Simulation summary

PET-OMAD-S (machine-learned potential) predicts that HfScZn2 [Fm-3m] has a mean atomic volume of 17.6 Å3/atom.
PET-OMAD-S (machine-learned potential) gives MoReSi [P-62m, #189] a G_VRH of 80.11 GPa, an aggregate Young's modulus Y (VRH) of 218.4 GPa, a single-crystal elastic constant C11 of 371.0 GPa, a single-crystal elastic constant C12 of 231.5 GPa, a single-crystal elastic constant C13 of 208.6 GPa and a single-crystal elastic constant C33 of 359.5 GPa.
DFT (PBEsol) gives Pt4Ag3 [I4/mmm] a mean atomic volume of 15.6 Å3/atom.
r2SCAN meta-GGA predicts that RbTlBa2Cl6 [R3, #146] has a Debye temperature from elastic wave velocities of 119.1 K.